According to DFT-LDA, SiC₃ (P4̄m2) has a min. optical phonon freq. at Γ (imag. as negative) of 476.7 1/cm, an average ε_∞ of 7.084 and a n_avg (long-wavelength limit, mean over directions) of 2.662.
According to PET-OMAD-S (machine-learned potential), ZrAl3 (I4/mmm) (on the lattice of TiAl3) has a min. optical phonon freq. at Γ (imag. as negative) of 158.0 1/cm.
According to DFT (PBEsol), InBiSb2 (P-4m2) has a min. optical phonon freq. at Γ (imag. as negative) of 21.08 1/cm.
According to PET-OMAD-S (machine-learned potential), In₃Al₄As₃Sb₄ (R3m) has a min. optical phonon freq. at Γ (imag. as negative) of 22.77 1/cm.